Calculated properties

Br6LiTiTl2 (#12) by HSE06 -> sizes of the largest moments within atomic spheres (Ti) 0.86 μB
Ce2SiO4Se (Pbcm) by HSE06 -> sizes of the largest moments within atomic spheres (Ce) 0.96 μB
Cs4UBr7 (C2/m) by HSE06 -> sizes of the largest moments within atomic spheres (U) 2.76 μB
BiHfMg2O6 (#146) by HSE06 -> sizes of the largest moments within atomic spheres (O) 0.19 μB, sizes of the largest moments within atomic spheres (Bi) 0.12 μB
AgCu2F9K3 (#164) by HSE06 -> sizes of the largest moments within atomic spheres (Cu) 0.89 μB, sizes of the largest moments within atomic spheres (Ag) 0.43 μB, sizes of the largest moments within atomic spheres (F) 0.11 μB
CaGe2O7V (#5) by HSE06 -> sizes of the largest moments within atomic spheres (V) 0.80 μB
BaCoBr4 (I41/amd) by HSE06 -> sizes of the largest moments within atomic spheres (Co) 2.62 μB
I8Mg3V (#166) by HSE06 -> sizes of the largest moments within atomic spheres (V) 2.70 μB
AsCuO3 (#51) by HSE06 -> sizes of the largest moments within atomic spheres (Cu) 0.73 μB, sizes of the largest moments within atomic spheres (O) 0.11 μB
NiO6PtSr2 (#8) by HSE06 -> sizes of the largest moments within atomic spheres (Ni) 1.69 μB, sizes of the largest moments within atomic spheres (Pt) 0.64 μB, sizes of the largest moments within atomic spheres (O) 0.22 μB
Cl4OOsTl (#12) by HSE06 -> sizes of the largest moments within atomic spheres (Os) 1.03 μB
Mg2MnO6Sb (#1) by HSE06 -> sizes of the largest moments within atomic spheres (Mn) 3.34 μB